formula, symmetry, case, method, result
Bi₅AsSe₃Te₃, P3m1, -, PBE+D3(BJ), lattice parameter a 4.242 Å; c 22.93 Å; theoretical density 8.082 g/cc; nearest-neighbor distance averaged over all atoms 2.964 Å
Pb₄SnSe₅, R-3m, "biaxial ε∥ = -0.5%, (0001) plane", PBEsol, lattice parameter a 4.271 Å; c 52.89 Å; theoretical density 8.002 g/cc; nearest-neighbor distance averaged over all atoms 3.024 Å; d_min(Se–first shell) 2.983 Å; distance from selenium to the furthest atom in its first coordination sphere 3.049 Å